Task: estimate the HSE06 on r2SCAN geometries result for a Zn atom (neighbours O at 1.89, 1.93, 2.03 and 2.04 Å; nearest metal In at 2.90 Å; 4.15 Å from the defect) at interstitial H (charge 0; as H on metal; nearest metals In at 2.3 Å, In at 2.5 Å, In at 2.6 Å, Ga at 2.7 Å and In at 2.8 Å) in reduced-density amorphous InGaZnO4 (ρ = 4.75 g cm⁻³) (remark: a learned potential made the glass; the structure isn't a minimum in HSE06; the isotropic part lacks core polarization; this form is never the stable one in HSE06).
Answer: isotropic part of the ⁶⁷Zn hyperfine interaction 14.5 MHz, smallest-magnitude ⁶⁷Zn A-tensor principal component 13.0 MHz, principal ⁶⁷Zn HFCC (middle in magnitude) 13.3 MHz and ⁶⁷Zn hyperfine coupling A_zz (largest-magnitude principal value) 17.3 MHz